* CuAu-type copper indium sulfide, tellurium at the indium position (TeIn), 1/8 substitution: DFT (LDA) (remark: doubtful: it includes the strain energy of another functional's geometry) energy of substitution 3.11 eV
* Pt3TaTeSe7 (Pm), two-dimensional crystal, number of layers: 2: r2SCAN+D3(BJ) ⟨dNN⟩ 2.519 Å, distance between the outermost atomic planes 9.485 Å, average layer spacing d_avg 5.794 Å
* Ir5Cu2 (Immm): DFT (PBEsol) D(E) averaged from about 0.4 eV below to about 0.4 eV above EF 0.940 states/eV per atom
* PbSbO2I (P21/m), (010) surface, t_film = 10.6 Å: DFT (r2SCAN) (remark: doubtful: it includes the strain energy of another functional's geometry) surface energy 0.30 J m⁻²
* Cr4GeC2As (P-6m2), (11-20) surface, 4.4 Å film: PBEsol+DMFT largest screened d-shell local moment in the paramagnetic phase 1.083 μ_B, instantaneous d-shell moment (maximum over sites) 2.215 μ_B, quasiparticle mass renormalisation 1.907
* Sn2SiGe2 (Cm): hybrid DFT (HSE06) enthalpy of formation 0.09 eV atom⁻¹
* L21 FeCo2Ga, hafnium at the gallium position (HfGa), dopant: Hf, 12.5%: DFT (PBEsol) cell parameter a 5.699 Å, mean dopant–neighbour distance over the 8 closest atoms 2.516 Å, per-atom volume change ΔV/V0 2.092 %
* Sc2MnGaC (C2/m): DFT (r2SCAN) volume per atom 15.1 Å³/atom